Calculated properties

AlCr₅(010) (Cmmm), 12.1 Å thin film by GGA-PBEsol (remark: doubtful) -> calculated electronic band gap 0.00 eV